Computed values

Ca4Mg2SSe5 [C2/m] was studied in r2SCAN, where its average distance from Mg to its 6 nearest neighbors equals 2.815 Å and its average distance from Ca to its 6 nearest neighbors equals 2.911 Å.